Relaxed structures from a DFT study of the etch step (*N)2Si(OH)2 + H2O(g) → (*N)Si(OH)3 + *NH (H2O breaking the Si-N back bond; once the site has reacted with 1 H2O; the site also has a dative bond to *NH2) on β-Si3N4(0001) with 6.0 OH and 6.0 NH per nm²

They can include metastable forms, forms that only their symmetry keeps from distorting, and reference structures, such as a clean host or a free molecule. Many lattices were held, and may come from another functional. Learned potentials proposed many of the starting structures, and made any amorphous part.

A slab (40 H, 60 N, 11 O and 45 Si atoms), relaxed in r2SCAN+rVV10 with the first 60 atoms held:
156
Lattice="13.1581 0 0 -6.5791 11.3953 0 0 0 25" pbc="T T F"
H 10.907 0.976 6
H 6.859 1.361 6
H 1.971 1.461 6
H 4.328 4.775 6
H 0.28 5.159 6
H 8.55 5.26 6
H -2.251 8.573 6
H 6.859 8.958 6
H 1.971 9.058 6
H 4.546 1.866 6.36
H -0.657 2.727 6.36
H 9.269 3.005 6.359
H -2.033 5.664 6.36
H 5.922 6.525 6.36
H 2.689 6.803 6.359
H 4.546 9.463 6.36
H -0.657 10.323 6.36
H -3.89 10.602 6.359
N 8.772 0 7.197
Si 10.487 0.212 7.197
Si 7.731 1.379 7.197
Si 1.52 2.207 7.197
N -0.203 2.392 7.197
N 4.609 2.426 7.197
N 8.752 2.779 7.197
N 2.193 3.798 7.197
Si 3.908 4.011 7.197
Si 1.152 5.177 7.197
Si 8.099 6.006 7.197
N -1.97 6.225 7.197
N 6.376 6.191 7.197
N 2.173 6.577 7.197
N -4.386 7.597 7.197
Si -2.672 7.809 7.197
Si 7.731 8.975 7.197
Si 1.52 9.804 7.197
N -0.203 9.989 7.197
N 4.609 10.023 7.197
N -4.406 10.375 7.197
N 4.386 0 8.649
N 10.985 1.02 8.649
N 1.97 1.372 8.649
N 6.783 1.406 8.649
Si 5.059 1.591 8.649
Si -1.152 2.42 8.649
Si 9.251 3.586 8.649
N -2.193 3.799 8.649
N 4.406 4.818 8.649
N 0.203 5.205 8.649
N 8.549 5.171 8.649
Si -1.52 5.389 8.649
Si 5.427 6.218 8.649
Si 2.672 7.384 8.649
N 4.386 7.597 8.649
N -2.173 8.617 8.649
N 1.97 8.969 8.649
N 6.782 9.003 8.649
Si 5.059 9.188 8.649
Si -1.152 10.017 8.649
Si -3.908 11.183 8.649
Si 10.499 0.191 10.097
Si 7.742 1.375 10.088
N -0.221 2.406 10.094
N 4.62 2.414 10.09
N 8.765 2.775 10.087
N 2.191 3.777 10.125
Si 3.905 3.994 10.094
Si 1.167 5.166 10.092
Si 8.077 6.012 10.094
N -1.963 6.217 10.092
N 6.355 6.198 10.099
N 2.183 6.58 10.093
N -4.387 7.598 10.124
Si -2.666 7.802 10.097
Si 7.749 8.999 10.092
Si 1.501 9.799 10.098
N -0.221 9.993 10.101
N 4.628 10.006 10.107
N -4.386 10.393 10.104
N 2.205 11.386 10.122
Si 1.517 2.171 10.183
N 6.808 1.405 11.53
Si -1.218 2.448 11.484
Si 9.217 3.6 11.54
N 4.383 4.81 11.535
N 0.222 5.198 11.546
N 8.495 5.157 11.538
Si -1.495 5.396 11.541
N 1.938 8.958 11.546
N 6.805 9.013 11.548
N 4.386 0.012 11.649
N 11.02 0.987 11.572
Si 5.088 1.601 11.553
N 10.926 3.825 11.597
Si 5.405 6.189 11.56
Si 2.669 7.391 11.552
N -2.151 8.579 11.553
Si 5.084 9.17 11.563
Si -1.177 10.011 11.561
Si -3.922 11.232 11.582
N 1.862 1.354 11.672
N 4.388 7.595 11.662
N 4.669 2.489 12.947
N 8.771 2.701 12.938
N -4.349 10.209 12.928
H -0.082 0.19 12.957
Si 10.433 0.199 13.015
Si 7.718 1.346 13.001
N -0.303 2.602 12.98
Si 3.868 3.994 12.996
Si 1.202 5.128 12.997
Si 8.102 5.962 13.016
N -1.983 6.22 12.969
N 6.408 6.197 12.962
N 2.198 6.52 12.959
Si -2.668 7.794 13.016
Si 7.763 8.852 12.988
Si 1.516 9.789 13.01
N -0.184 10.005 12.974
N 4.57 10.037 12.974
N 8.8 7.517 13.14
N 2.171 11.373 13.126
N 2.179 3.744 13.153
H -0.438 3.548 13.352
Si 1.472 2.11 13.5
H 4.1 1.853 13.551
H -2.467 5.596 13.617
H 2.983 6.41 13.605
H 4.108 9.404 13.63
H -0.477 10.733 13.63
H -5.385 11.118 13.649
H -0.855 2.085 13.677
H 9.497 2.694 13.65
H 6.089 6.876 13.653
H -3.631 10.232 13.651
O 0.411 0.375 13.773
H 5.979 1.934 14.15
O 2.78 1.196 14.156
H -0.534 5.791 14.176
H 1.895 8.009 14.224
H -1.315 8.993 14.241
O 10.905 1.087 14.323
O 6.742 1.334 14.303
H 8.356 4.196 14.297
O 4.307 4.89 14.302
O 0.188 5.144 14.292
H 5.242 5.143 14.271
O 8.617 5.129 14.323
O -2.218 8.642 14.333
O 6.787 8.836 14.302
O 2.06 8.965 14.31
H 6.082 9.5 14.262
H 11.596 0.732 14.897
H 2.675 1.3 15.111
O 0.928 2.416 15.121
H 0.882 3.351 15.339

A slab (40 H, 60 N, 11 O and 45 Si atoms), relaxed in r2SCAN+rVV10 with the first 60 atoms held:
156
Lattice="13.1581 0 0 -6.5791 11.3953 0 0 0 25" pbc="T T F"
H 10.907 0.976 6
H 6.859 1.361 6
H 1.971 1.461 6
H 4.328 4.775 6
H 0.28 5.159 6
H 8.55 5.26 6
H -2.251 8.573 6
H 6.859 8.958 6
H 1.971 9.058 6
H 4.546 1.866 6.36
H -0.657 2.727 6.36
H 9.269 3.005 6.359
H -2.033 5.664 6.36
H 5.922 6.525 6.36
H 2.689 6.803 6.359
H 4.546 9.463 6.36
H -0.657 10.323 6.36
H -3.89 10.602 6.359
N 8.772 0 7.197
Si 10.487 0.212 7.197
Si 7.731 1.379 7.197
Si 1.52 2.207 7.197
N -0.203 2.392 7.197
N 4.609 2.426 7.197
N 8.752 2.779 7.197
N 2.193 3.798 7.197
Si 3.908 4.011 7.197
Si 1.152 5.177 7.197
Si 8.099 6.006 7.197
N -1.97 6.225 7.197
N 6.376 6.191 7.197
N 2.173 6.577 7.197
N -4.386 7.597 7.197
Si -2.672 7.809 7.197
Si 7.731 8.975 7.197
Si 1.52 9.804 7.197
N -0.203 9.989 7.197
N 4.609 10.023 7.197
N -4.406 10.375 7.197
N 4.386 0 8.649
N 10.985 1.02 8.649
N 1.97 1.372 8.649
N 6.783 1.406 8.649
Si 5.059 1.591 8.649
Si -1.152 2.42 8.649
Si 9.251 3.586 8.649
N -2.193 3.799 8.649
N 4.406 4.818 8.649
N 0.203 5.205 8.649
N 8.549 5.171 8.649
Si -1.52 5.389 8.649
Si 5.427 6.218 8.649
Si 2.672 7.384 8.649
N 4.386 7.597 8.649
N -2.173 8.617 8.649
N 1.97 8.969 8.649
N 6.782 9.003 8.649
Si 5.059 9.188 8.649
Si -1.152 10.017 8.649
Si -3.908 11.183 8.649
N 8.773 -0.001 10.109
Si 10.492 0.198 10.097
Si 7.742 1.389 10.094
Si 1.493 2.207 10.1
N -0.23 2.405 10.098
N 4.628 2.418 10.095
N 8.758 2.795 10.098
Si 3.914 3.997 10.111
Si 1.16 5.187 10.113
Si 8.081 6.007 10.096
N -1.947 6.213 10.102
N 6.354 6.19 10.101
N 2.188 6.587 10.094
N -4.384 7.592 10.119
Si -2.662 7.794 10.097
Si 7.746 8.986 10.097
Si 1.509 9.807 10.093
N -0.215 9.988 10.095
N 4.62 10.009 10.1
N -4.373 10.369 10.095
N 2.193 3.795 10.171
N 10.983 0.997 11.549
N 1.974 1.32 11.468
N 6.804 1.424 11.544
Si 5.084 1.581 11.547
Si 2.675 7.406 11.548
N -2.154 8.588 11.549
N 1.95 8.971 11.54
Si -1.189 2.419 11.556
Si 9.233 3.613 11.558
N 10.945 3.815 11.631
N 4.396 4.801 11.577
N 0.24 5.216 11.583
N 8.512 5.182 11.551
Si -1.489 5.381 11.562
Si 5.41 6.213 11.561
N 6.816 9.045 11.557
Si 5.094 9.197 11.565
Si -1.146 9.991 11.562
Si -3.883 11.179 11.555
N 4.395 7.611 11.652
N -2.165 11.382 11.66
H 2.09 1.938 12.267
N 4.546 2.442 12.924
N 2.218 6.51 12.936
Si 10.469 0.223 13.019
Si 7.732 1.356 13.008
N -0.281 2.534 12.969
N 8.751 2.74 12.969
Si 8.122 6.042 13.008
N -2.019 6.237 12.97
N 6.421 6.258 12.959
Si -2.68 7.825 13.015
Si 7.75 8.993 13.027
Si 1.549 9.808 13.009
N -0.155 9.995 12.972
N 4.583 10.051 12.972
N -4.367 10.365 12.998
Si 3.934 4.034 13.076
Si 1.169 5.148 13.07
N -4.377 7.62 13.141
N 2.191 11.392 13.12
H 0.323 1.804 13.322
N 2.259 3.881 13.546
H 9.523 2.647 13.632
H -2.519 5.617 13.611
H 2.985 6.459 13.605
H 6.125 6.996 13.602
H 4.13 9.428 13.643
H -3.585 10.225 13.641
H -0.462 10.711 13.632
H 4.257 1.83 13.681
H -0.699 3.056 13.728
H 5.474 5.228 14.103
H -0.643 5.901 14.069
H 1.971 0.584 14.222
H 8.456 4.249 14.219
H 1.874 8.03 14.248
H -1.29 8.989 14.242
O 6.766 1.294 14.326
O 4.596 4.857 14.334
O 8.635 5.201 14.31
O 0.135 5.355 14.326
O -2.21 8.682 14.321
O 6.766 8.928 14.327
O 2.085 8.976 14.309
H 6.054 9.588 14.283
O 10.839 1.047 14.38
H 6.096 1.989 14.368
H 11.767 1.213 14.577
O 1.52 1.326 14.653
Si 2.038 2.845 14.963
O 3.507 2.641 15.649
H 0.502 4.271 15.662
H 4.013 3.452 15.796
O 0.911 3.438 15.951

A slab (40 H, 60 N, 11 O and 45 Si atoms), relaxed in r2SCAN+rVV10 with the first 60 atoms held:
156
Lattice="13.1581 0 0 -6.5791 11.3953 0 0 0 25" pbc="T T F"
H 10.907 0.976 6
H 6.859 1.361 6
H 1.971 1.461 6
H 4.328 4.775 6
H 0.28 5.159 6
H 8.55 5.26 6
H -2.251 8.573 6
H 6.859 8.958 6
H 1.971 9.058 6
H 4.546 1.866 6.36
H -0.657 2.727 6.36
H 9.269 3.005 6.359
H -2.033 5.664 6.36
H 5.922 6.525 6.36
H 2.689 6.803 6.359
H 4.546 9.463 6.36
H -0.657 10.323 6.36
H -3.89 10.602 6.359
N 8.772 0 7.197
Si 10.487 0.212 7.197
Si 7.731 1.379 7.197
Si 1.52 2.207 7.197
N -0.203 2.392 7.197
N 4.609 2.426 7.197
N 8.752 2.779 7.197
N 2.193 3.798 7.197
Si 3.908 4.011 7.197
Si 1.152 5.177 7.197
Si 8.099 6.006 7.197
N -1.97 6.225 7.197
N 6.376 6.191 7.197
N 2.173 6.577 7.197
N -4.386 7.597 7.197
Si -2.672 7.809 7.197
Si 7.731 8.975 7.197
Si 1.52 9.804 7.197
N -0.203 9.989 7.197
N 4.609 10.023 7.197
N -4.406 10.375 7.197
N 4.386 0 8.649
N 10.985 1.02 8.649
N 1.97 1.372 8.649
N 6.783 1.406 8.649
Si 5.059 1.591 8.649
Si -1.152 2.42 8.649
Si 9.251 3.586 8.649
N -2.193 3.799 8.649
N 4.406 4.818 8.649
N 0.203 5.205 8.649
N 8.549 5.171 8.649
Si -1.52 5.389 8.649
Si 5.427 6.218 8.649
Si 2.672 7.384 8.649
N 4.386 7.597 8.649
N -2.173 8.617 8.649
N 1.97 8.969 8.649
N 6.782 9.003 8.649
Si 5.059 9.188 8.649
Si -1.152 10.017 8.649
Si -3.908 11.183 8.649
Si 10.503 0.195 10.104
Si 7.744 1.383 10.093
Si 1.519 2.189 10.145
N -0.216 2.404 10.104
N 4.619 2.408 10.097
N 8.761 2.786 10.094
N 2.195 3.782 10.107
Si 3.91 3.993 10.092
Si 1.162 5.17 10.094
Si 8.075 6.008 10.1
N -1.968 6.224 10.088
N 6.351 6.186 10.102
N 2.179 6.581 10.092
N 8.766 7.594 10.115
Si -2.674 7.807 10.094
Si 7.743 8.988 10.093
Si 1.506 9.802 10.098
N -0.218 9.993 10.098
N 4.622 10.005 10.103
N -4.39 10.386 10.095
N 2.205 11.391 10.125
N 6.815 1.412 11.544
Si -1.222 2.453 11.498
N 4.385 4.789 11.546
N 0.21 5.192 11.541
Si -1.506 5.415 11.546
N -2.189 8.608 11.54
N 1.945 8.963 11.545
N 6.804 9.015 11.544
N 11.02 0.996 11.572
N 1.904 1.343 11.62
Si 5.094 1.589 11.558
Si 9.22 3.616 11.552
N 10.93 3.832 11.592
N 8.495 5.171 11.552
Si 5.406 6.18 11.568
Si 2.667 7.39 11.551
Si 5.085 9.162 11.555
Si -1.17 10.001 11.559
Si -3.909 11.19 11.566
N 4.391 0.006 11.653
N 4.386 7.582 11.651
N 8.775 2.715 12.949
N -1.971 6.277 12.928
N -4.342 10.258 12.948
Si 10.487 0.186 13.026
Si 7.746 1.346 13.01
N 4.623 2.458 12.956
N -0.31 2.666 13.026
Si 3.816 3.968 12.98
Si 1.173 5.128 12.985
Si 8.111 5.987 13.037
N 6.399 6.192 12.978
N 2.191 6.505 12.95
Si -2.685 7.807 13.01
Si 7.747 8.912 12.999
Si 1.534 9.802 13.011
N -0.164 10.013 12.96
N 4.558 9.998 12.965
N 2.123 3.708 13.067
N 8.775 7.562 13.143
N 2.208 11.381 13.148
Si 1.436 2.006 13.224
H -0.434 3.624 13.368
H 4.139 1.848 13.622
H 2.972 6.409 13.6
H 6.088 6.895 13.649
H 4.049 9.374 13.594
H -3.583 10.183 13.625
H -0.479 10.71 13.637
H -0.894 2.132 13.685
H 9.495 2.734 13.668
H -1.821 5.797 13.809
H -5.543 11.246 13.801
O 0.492 0.658 13.859
H 6.026 1.957 14.196
H 1.847 8.007 14.216
H 5.993 9.521 14.152
O 6.765 1.33 14.314
H 8.313 4.236 14.346
O 4.242 4.851 14.313
O 0.174 5.131 14.295
H 5.169 5.142 14.261
O -2.24 8.668 14.327
H -1.307 8.932 14.287
O 6.755 8.929 14.297
O 2.054 8.954 14.307
O 11.045 0.973 14.354
O 8.582 5.164 14.36
H 11.969 0.676 14.532
O 2.522 1.769 14.545
H 2.271 0.993 15.058
H 0.676 4.792 15.086
H 2.15 3.301 15.701
H 2.69 4.669 16.038
O 1.894 4.131 16.147

A slab (40 H, 60 N, 11 O and 45 Si atoms), relaxed in r2SCAN+rVV10 with the first 60 atoms held:
156
Lattice="13.1581 0 0 -6.5791 11.3953 0 0 0 25" pbc="T T F"
H 10.907 0.976 6
H 6.859 1.361 6
H 1.971 1.461 6
H 4.328 4.775 6
H 0.28 5.159 6
H 8.55 5.26 6
H -2.251 8.573 6
H 6.859 8.958 6
H 1.971 9.058 6
H 4.546 1.866 6.36
H -0.657 2.727 6.36
H 9.269 3.005 6.359
H -2.033 5.664 6.36
H 5.922 6.525 6.36
H 2.689 6.803 6.359
H 4.546 9.463 6.36
H -0.657 10.323 6.36
H -3.89 10.602 6.359
N 8.772 0 7.197
Si 10.487 0.212 7.197
Si 7.731 1.379 7.197
Si 1.52 2.207 7.197
N -0.203 2.392 7.197
N 4.609 2.426 7.197
N 8.752 2.779 7.197
N 2.193 3.798 7.197
Si 3.908 4.011 7.197
Si 1.152 5.177 7.197
Si 8.099 6.006 7.197
N -1.97 6.225 7.197
N 6.376 6.191 7.197
N 2.173 6.577 7.197
N -4.386 7.597 7.197
Si -2.672 7.809 7.197
Si 7.731 8.975 7.197
Si 1.52 9.804 7.197
N -0.203 9.989 7.197
N 4.609 10.023 7.197
N -4.406 10.375 7.197
N 4.386 0 8.649
N 10.985 1.02 8.649
N 1.97 1.372 8.649
N 6.783 1.406 8.649
Si 5.059 1.591 8.649
Si -1.152 2.42 8.649
Si 9.251 3.586 8.649
N -2.193 3.799 8.649
N 4.406 4.818 8.649
N 0.203 5.205 8.649
N 8.549 5.171 8.649
Si -1.52 5.389 8.649
Si 5.427 6.218 8.649
Si 2.672 7.384 8.649
N 4.386 7.597 8.649
N -2.173 8.617 8.649
N 1.97 8.969 8.649
N 6.782 9.003 8.649
Si 5.059 9.188 8.649
Si -1.152 10.017 8.649
Si -3.908 11.183 8.649
Si 10.503 0.192 10.1
Si 7.749 1.376 10.088
N -0.219 2.409 10.093
N 4.622 2.418 10.087
N 8.763 2.784 10.091
N 2.189 3.781 10.135
Si 3.906 3.997 10.094
Si 1.16 5.173 10.097
Si 8.074 6.011 10.098
N -1.961 6.221 10.09
N 6.349 6.188 10.104
N 2.178 6.582 10.094
N 8.772 7.595 10.119
Si -2.667 7.805 10.099
Si 7.744 8.991 10.098
Si 1.503 9.799 10.099
N -0.219 9.993 10.099
N 4.625 10.005 10.103
N -4.387 10.387 10.098
N 2.208 11.385 10.119
Si 1.511 2.182 10.155
N 6.823 1.404 11.533
Si 5.106 1.602 11.544
Si -1.221 2.451 11.484
Si 9.212 3.612 11.549
N 4.36 4.814 11.545
Si -1.507 5.407 11.547
N 1.937 8.958 11.549
N 6.805 9.007 11.549
N 4.394 0.02 11.638
N 11.016 0.997 11.564
N 1.881 1.337 11.634
N 10.924 3.831 11.602
N 0.215 5.199 11.551
N 8.486 5.17 11.551
Si 5.396 6.193 11.565
Si 2.663 7.388 11.556
N -2.156 8.59 11.551
Si 5.09 9.171 11.559
Si -1.171 10.013 11.563
Si -3.91 11.195 11.575
N 4.381 7.594 11.658
N 4.683 2.499 12.926
N -4.349 10.264 12.93
Si 10.48 0.196 13.022
Si 7.737 1.344 13.006
N -0.272 2.626 12.961
N 8.771 2.715 12.953
Si 3.841 3.974 12.986
Si 1.18 5.107 13.01
Si 8.09 6.001 13.025
N -2.019 6.242 12.96
N 6.382 6.197 12.985
N 2.195 6.488 12.954
Si -2.701 7.827 13.021
Si 7.748 8.947 13.014
Si 1.53 9.805 13.013
N -0.17 10.019 12.969
N 4.569 10.016 12.967
N 2.204 11.382 13.138
N 2.138 3.692 13.207
N 8.762 7.568 13.152
Si 1.517 1.963 13.277
H -0.397 3.57 13.338
H 4.125 1.856 13.538
H -0.839 2.096 13.63
H 9.518 2.686 13.644
H -2.497 5.619 13.613
H 2.967 6.417 13.618
H 6.087 6.93 13.633
H 4.075 9.391 13.607
H -0.476 10.731 13.636
H -3.734 10.408 13.726
O 0.518 0.871 14.225
O 2.818 1.372 14.245
H 6.003 1.928 14.184
H 5.215 5.165 14.23
H -0.561 5.79 14.163
H 1.856 8.013 14.233
H 6.017 9.563 14.181
O 11 1.013 14.344
O 6.757 1.318 14.307
H 8.387 4.218 14.27
O 4.294 4.854 14.319
O 0.154 5.136 14.292
O 8.616 5.159 14.323
O -2.219 8.647 14.342
O 6.756 8.941 14.315
H -1.311 8.982 14.254
O 2.06 8.961 14.309
H 11.924 0.777 14.595
H 1.091 0.234 14.663
H 2.928 1.892 15.077
H 3.676 3.826 15.808
O 3.351 3.058 16.313
H 2.623 3.393 16.847

A slab (40 H, 60 N, 11 O and 45 Si atoms), relaxed in r2SCAN+rVV10 with the first 60 atoms held:
156
Lattice="13.1581 0 0 -6.5791 11.3953 0 0 0 25" pbc="T T F"
H 10.907 0.976 6
H 6.859 1.361 6
H 1.971 1.461 6
H 4.328 4.775 6
H 0.28 5.159 6
H 8.55 5.26 6
H -2.251 8.573 6
H 6.859 8.958 6
H 1.971 9.058 6
H 4.546 1.866 6.36
H -0.657 2.727 6.36
H 9.269 3.005 6.359
H -2.033 5.664 6.36
H 5.922 6.525 6.36
H 2.689 6.803 6.359
H 4.546 9.463 6.36
H -0.657 10.323 6.36
H -3.89 10.602 6.359
N 8.772 0 7.197
Si 10.487 0.212 7.197
Si 7.731 1.379 7.197
Si 1.52 2.207 7.197
N -0.203 2.392 7.197
N 4.609 2.426 7.197
N 8.752 2.779 7.197
N 2.193 3.798 7.197
Si 3.908 4.011 7.197
Si 1.152 5.177 7.197
Si 8.099 6.006 7.197
N -1.97 6.225 7.197
N 6.376 6.191 7.197
N 2.173 6.577 7.197
N -4.386 7.597 7.197
Si -2.672 7.809 7.197
Si 7.731 8.975 7.197
Si 1.52 9.804 7.197
N -0.203 9.989 7.197
N 4.609 10.023 7.197
N -4.406 10.375 7.197
N 4.386 0 8.649
N 10.985 1.02 8.649
N 1.97 1.372 8.649
N 6.783 1.406 8.649
Si 5.059 1.591 8.649
Si -1.152 2.42 8.649
Si 9.251 3.586 8.649
N -2.193 3.799 8.649
N 4.406 4.818 8.649
N 0.203 5.205 8.649
N 8.549 5.171 8.649
Si -1.52 5.389 8.649
Si 5.427 6.218 8.649
Si 2.672 7.384 8.649
N 4.386 7.597 8.649
N -2.173 8.617 8.649
N 1.97 8.969 8.649
N 6.782 9.003 8.649
Si 5.059 9.188 8.649
Si -1.152 10.017 8.649
Si -3.908 11.183 8.649
Si 10.502 0.194 10.104
Si 7.743 1.378 10.091
N -0.221 2.408 10.103
N 4.619 2.411 10.094
N 8.761 2.783 10.091
N 2.189 3.784 10.12
Si 3.907 3.994 10.096
Si 1.163 5.175 10.092
Si 8.074 6.009 10.097
N -1.967 6.219 10.087
N 6.35 6.184 10.104
N 2.181 6.583 10.091
N 8.771 7.595 10.12
Si -2.669 7.804 10.095
Si 7.746 8.992 10.093
Si 1.506 9.801 10.099
N -0.218 9.993 10.098
N 4.626 10.005 10.104
N -4.385 10.386 10.098
N 2.206 11.389 10.123
Si 1.515 2.187 10.152
N 6.814 1.409 11.54
Si -1.22 2.444 11.501
Si 9.214 3.607 11.547
N 0.211 5.214 11.542
N 8.494 5.167 11.547
Si -1.508 5.402 11.537
Si 2.673 7.391 11.55
N -2.151 8.583 11.55
N 1.943 8.96 11.546
N 6.808 9.011 11.544
N 11.015 0.994 11.572
N 1.896 1.352 11.626
Si 5.092 1.596 11.558
N 10.925 3.827 11.599
N 4.371 4.793 11.551
Si 5.397 6.176 11.568
N 4.391 7.587 11.649
Si 5.09 9.166 11.558
Si -1.165 10.008 11.561
Si -3.913 11.205 11.57
N 4.391 0.007 11.651
N 2.209 6.503 12.947
N -4.338 10.245 12.936
Si 10.49 0.188 13.033
Si 7.742 1.342 13.007
N 4.638 2.473 12.95
N -0.304 2.665 13.011
N 8.773 2.715 12.953
Si 3.82 3.973 13.006
Si 1.189 5.131 12.99
Si 8.095 5.987 13.023
N -2.009 6.229 12.964
N 6.395 6.192 12.976
Si -2.687 7.809 13.012
Si 7.75 8.909 12.998
Si 1.539 9.802 13.012
N -0.164 10.016 12.969
N 4.565 10.002 12.969
N 2.116 3.708 13.149
N 8.779 7.552 13.146
N 2.208 11.381 13.139
Si 1.441 1.988 13.272
H -0.425 3.624 13.338
H 4.142 1.853 13.609
H 9.52 2.684 13.644
H -2.501 5.606 13.607
H 2.986 6.402 13.603
H 4.062 9.376 13.602
H -3.599 10.212 13.635
H -0.462 10.737 13.629
H -0.861 2.152 13.703
H 6.078 6.886 13.653
H -5.576 11.242 13.805
O 0.472 0.658 13.869
H -0.567 5.86 14.11
H 6.015 1.943 14.191
H 1.882 8.005 14.221
H -1.303 8.991 14.227
H 6.01 9.524 14.171
O 6.758 1.319 14.308
H 8.395 4.215 14.284
O 4.257 4.869 14.313
H 5.191 5.131 14.274
O 0.163 5.227 14.28
O 8.631 5.155 14.323
O -2.213 8.659 14.322
O 6.764 8.918 14.299
O 2.063 8.957 14.308
O 11.002 0.999 14.361
O 2.662 1.571 14.407
H 11.919 0.738 14.603
H 2.37 0.846 14.966
H 0.394 3.88 15.614
O 0.515 2.933 15.786
H 1.452 2.849 15.993

A slab (40 H, 60 N, 11 O and 45 Si atoms), relaxed in r2SCAN+rVV10 with the first 60 atoms held:
156
Lattice="13.1581 0 0 -6.5791 11.3953 0 0 0 25" pbc="T T F"
H 10.907 0.976 6
H 6.859 1.361 6
H 1.971 1.461 6
H 4.328 4.775 6
H 0.28 5.159 6
H 8.55 5.26 6
H -2.251 8.573 6
H 6.859 8.958 6
H 1.971 9.058 6
H 4.546 1.866 6.36
H -0.657 2.727 6.36
H 9.269 3.005 6.359
H -2.033 5.664 6.36
H 5.922 6.525 6.36
H 2.689 6.803 6.359
H 4.546 9.463 6.36
H -0.657 10.323 6.36
H -3.89 10.602 6.359
N 8.772 0 7.197
Si 10.487 0.212 7.197
Si 7.731 1.379 7.197
Si 1.52 2.207 7.197
N -0.203 2.392 7.197
N 4.609 2.426 7.197
N 8.752 2.779 7.197
N 2.193 3.798 7.197
Si 3.908 4.011 7.197
Si 1.152 5.177 7.197
Si 8.099 6.006 7.197
N -1.97 6.225 7.197
N 6.376 6.191 7.197
N 2.173 6.577 7.197
N -4.386 7.597 7.197
Si -2.672 7.809 7.197
Si 7.731 8.975 7.197
Si 1.52 9.804 7.197
N -0.203 9.989 7.197
N 4.609 10.023 7.197
N -4.406 10.375 7.197
N 4.386 0 8.649
N 10.985 1.02 8.649
N 1.97 1.372 8.649
N 6.783 1.406 8.649
Si 5.059 1.591 8.649
Si -1.152 2.42 8.649
Si 9.251 3.586 8.649
N -2.193 3.799 8.649
N 4.406 4.818 8.649
N 0.203 5.205 8.649
N 8.549 5.171 8.649
Si -1.52 5.389 8.649
Si 5.427 6.218 8.649
Si 2.672 7.384 8.649
N 4.386 7.597 8.649
N -2.173 8.617 8.649
N 1.97 8.969 8.649
N 6.782 9.003 8.649
Si 5.059 9.188 8.649
Si -1.152 10.017 8.649
Si -3.908 11.183 8.649
Si 10.488 0.187 10.09
Si 7.744 1.38 10.089
N -0.213 2.397 10.089
N 4.622 2.418 10.091
N 8.772 2.781 10.094
N 2.195 3.788 10.121
Si 3.91 3.998 10.091
Si 1.165 5.172 10.092
Si 8.085 6.013 10.096
N -1.962 6.21 10.098
N 6.361 6.197 10.095
N 2.175 6.585 10.097
N -4.382 7.6 10.123
Si -2.663 7.802 10.102
Si 7.744 8.997 10.098
Si 1.493 9.8 10.097
N -0.227 9.995 10.103
N 4.614 10.002 10.099
N -4.404 10.407 10.108
N 2.196 11.385 10.114
Si 1.524 2.186 10.162
N 6.815 1.409 11.535
Si 5.095 1.601 11.55
Si -1.202 2.404 11.483
N 4.399 4.82 11.526
N 0.22 5.187 11.549
N 8.513 5.164 11.545
N 1.929 8.963 11.548
N 6.786 8.979 11.537
N 4.38 0.023 11.65
N 10.998 0.979 11.555
Si 9.234 3.599 11.554
N 10.958 3.799 11.64
Si -1.501 5.39 11.556
Si 5.412 6.207 11.551
Si 2.655 7.396 11.557
N -2.157 8.587 11.555
Si 5.076 9.165 11.55
Si -1.187 10.018 11.566
Si -3.936 11.23 11.594
N 1.912 1.398 11.66
N 4.373 7.591 11.656
N 4.688 2.511 12.944
N -4.414 10.256 12.905
Si 10.463 0.187 13.014
Si 7.734 1.344 13.004
N -0.223 2.409 12.96
N 8.776 2.709 12.955
Si 3.915 4.031 12.991
Si 1.182 5.135 12.998
Si 8.105 5.992 13.018
N -2.012 6.234 12.968
N 6.405 6.207 12.961
N 2.169 6.531 12.972
Si -2.696 7.824 13.026
Si 7.731 8.921 12.999
Si 1.512 9.802 13.011
N -0.185 10.02 12.972
N 4.559 10.004 12.972
N 2.22 3.789 13.143
N 2.189 11.375 13.127
N 8.767 7.56 13.159
Si 1.615 2.173 13.352
H -0.443 3.28 13.461
H -0.729 1.741 13.578
H 4.171 1.865 13.562
H 9.528 2.658 13.642
H -2.504 5.613 13.614
H 2.953 6.426 13.62
H 6.099 6.913 13.632
H 4.03 9.378 13.586
H -0.488 10.733 13.638
H -3.899 10.493 13.745
O 2.751 1.132 14.072
H 5.938 9.488 14.078
H 6.027 1.961 14.187
H 8.406 4.2 14.246
H -0.583 5.679 14.192
H 1.863 8.023 14.238
O 11.012 1.048 14.284
O 6.76 1.326 14.311
O 4.333 4.916 14.305
O 0.157 5.047 14.284
O 8.618 5.145 14.318
H 5.261 5.2 14.26
O -2.215 8.64 14.348
O 6.725 8.942 14.299
H -1.311 8.984 14.251
O 2.05 8.975 14.313
H 11.582 0.582 14.979
H 2.656 1.26 15.025
O 1.012 2.289 15.043
H 0.631 3.143 15.28
H 0.243 0.877 15.71
H 6.679 10.703 15.666
O 12.789 0.122 15.895
